Computed values

Formula & Space group & Theory & R(450 nm) [%] & R(550 nm) [%] & R(633 nm) [%] & R(650 nm) [%] \\
\hline
As2 La3 S1 & Immm, No. 71 & r2SCAN+rVV10 & 28 & 29 & 28 & 27 \\